Computed values

bixbyite In<sub>2</sub>O<sub>3</sub>, C<sub>O</sub> center, defect charge -1, spin magnetic moment 1 μ<sub>B</sub> by HSE06 → distance between C and its 4th closest In neighbour 2.36 Å, spring constant along the line from carbon to the 4th closest indium atom 2.2 eV/Å²